Calculated properties

1. H|Ge2|CH3 at +3% strain with 12×10¹² electrons per cm²: Quantum ESPRESSO (PBE, charged gate) Stark-effect gap shift ΔE_g -30 meV, gate voltage 1.39 V, capacitance-equivalent SiO₂ thickness 2.03 nm